{"formula": "Ru-Al compound RuAl", "sg": "#221", "case": "freestanding NW (wire axis ∥ [111], D = 0.81 nm), 20 atoms/cell, cell formula Al10Ru10", "xc": "PBEsol on rescaled r2SCAN geometries", "remark": "not checked against measurements", "formation energy per atom relative to the parent bulk crystal at 0 K [eV atom⁻¹]": 1.161, "effective surface energy γ_eff at 0 K (excess energy per nominal area) [J/m2]": 2.85}
{"formula": "Rb-Au-In compound RbAu4In2", "sg": "#140", "case": "r2SCAN-relaxed structure", "xc": "HSE06 + Boltzmann transport with a constant mean free path", "remark": "the same calculation in r2SCAN missed its lab check; the mean Hall coefficient's sign depends on the scattering that is assumed; so anisotropic that a polycrystal's value can lie far from the mean", "ordinary low-field Hall coefficient RH for B ∥ a at 295 K (negative for electrons) [×10⁻¹⁰ m³/C]": -5.04, "ordinary part of the weak-field Hall coefficient at 295 K for H//c (RH < 0 if electron-like) [×10⁻¹⁰ m³/C]": -3.51, "ordinary ⟨RH⟩ (295 K, B → 0, orientation average) [×10⁻¹⁰ m³/C]": -4.53}
{"formula": "ScF3(100) at its sixfold site", "case": "reaction Sc* + 3 F* + 2 HCl(g) → Sc vacancy + ScFCl2(g) + 2 HF(g) at a top Sc atom (originally bonded to 6 F), 1.62 nm² cell", "xc": "ωB97M-V//r2SCAN+rVV10", "remark": "r2SCAN+rVV10 missed its lab check on which materials etch; includes a rearrangement of the surface; the vacancy's form may be peculiar to r2SCAN+rVV10", "overall reaction energy, normalised to the number of atoms removed [eV]": 4.83}
{"formula": "gas-phase formation of Ti(SiHCl2)Br3 and HBr from TiBr4 and SiH2Cl2 by silylation", "xc": "transition-state theory with Eckart tunneling on CCSD(T)//ωB97X-D3(BJ)", "remark": "not checked against measurements; its basis overbinds saddles with such heavy atoms, so the barrier is probably too low", "log₁₀ of the second-order rate constant (cm³ molecule⁻¹ s⁻¹) in the infinite-pressure limit at 100 °C": -41.9, "log₁₀ of the second-order rate constant (cm³ molecule⁻¹ s⁻¹) in the infinite-pressure limit at 200 °C": -36.0, "log₁₀ of the second-order rate constant (cm³ molecule⁻¹ s⁻¹) in the infinite-pressure limit at 300 °C": -32.1, "log₁₀ of the second-order rate constant (cm³ molecule⁻¹ s⁻¹) in the infinite-pressure limit at 400 °C": -29.3}
{"formula": "bare (110) face of tungsten", "case": "reaction Mo(PhEt)2 → C16H19Mo* + H* (by C-H scission; Mo(PhEt)2 = bis(ethylbenzene)molybdenum) at a full inhibitor layer of butylphosphonic acid (bound by BuPO3H2 → PC4H10O3* + ½ H2; 5.4 per nm²), surface cell area 1.48 nm², p = 10 Pa", "xc": "transition-state theory on r2SCAN+rVV10", "remark": "not checked against measurements; from a constrained structure, not a true saddle; the final products' energy is unknown; with estimated vibrations", "base-10 logarithm of the per-site net rate in s⁻¹ at 150 °C, assuming no competing reactions": -77.2, "base-10 logarithm of the per-site net rate in s⁻¹ at 250 °C, assuming no competing reactions": -63.0, "base-10 logarithm of the per-site net rate in s⁻¹ at 350 °C, assuming no competing reactions": -53.3}
{"formula": "bare monoclinic HfO2(001)", "case": "etch step CF4(g) → CF3 (on 1 Hf and 1 O) + F (on 2 Hf) (CF4 breaking its C-F bond), 1.06 nm² cell", "xc": "transition-state theory on RPBE//r2SCAN+rVV10", "remark": "not checked against measurements; the surface is metastable, as it has a lower form", "log10 of the rate per empty site in s⁻¹ for gas-phase reactant at 1 Torr crossing the barrier at 25 °C": -33.6, "log10 of the rate per empty site in s⁻¹ for gas-phase reactant at 1 Torr crossing the barrier at 250 °C": -18.3, "log10 of the rate per empty site in s⁻¹ for gas-phase reactant at 1 Torr crossing the barrier at 600 °C": -10.0}
{"formula": "Ta_Li at the 180° (11-20) DW in R3c-LiNbO3", "case": "Y-type wall, q = +4, defect at (0.25, 0.25, 0.25) in the rhombohedral cell of the paraelectric parent, 82 Å² of wall per defect", "xc": "HSE06 on r2SCAN+rVV10 geometries", "remark": "not checked against measurements; a well on the path isn't counted; uncorrected for its images' field, which can attract the wall", "ΔE‡ of the domain-wall step through the defect, easier direction [eV]": 1.398, "energy barrier for the DW to step through the point defect, hard direction of motion [eV]": 1.401, "highest overall energy barrier for domain-wall motion past the defect in the easier direction [eV]": 1.444, "overall energy barrier for the domain wall to pass the defect, harder direction [eV]": 1.518}
{"formula": "free sheet of graphene", "case": "one impact of a neutral 35 eV Ar atom, incident along the normal, on a line that passes 1.10 Å from C at the top and 1.11 Å from C at the top, slab at 0 K, at the moment of the greatest force on the projectile", "xc": "r²SCAN", "remark": "not checked against measurements; one trajectory, not a mean", "potential energy relative to the slab at rest and the projectile at infinity [eV]": 17.83}